DFT results

Q: What does DFT-LDA give for ordered Hf$_{1.5}$Ti$_{1.5}$C$_2$ (P3m1) (remark: doubtful: it includes the strain energy of another functional's geometry)?
A: The formation energy is -0.74 eV/atom.